Simulation summary

- MoCl2(ads) → MoCl(ads) + Cl(ads) on Mo(110) at a C precoverage of 5.3 nm⁻², in-plane cell area 1.12 nm²: r²SCAN+rVV10//rev-vdW-DF2 (remark: the same calculation in rev-vdW-DF2 missed its lab check on clean surfaces' barriers; the surface itself rearranges; the layer rearranges into a higher form than its reference, and a lower one may exist; the layer has a lower arrangement that the search missed) reverse activation barrier from the separately adsorbed products 0.88 eV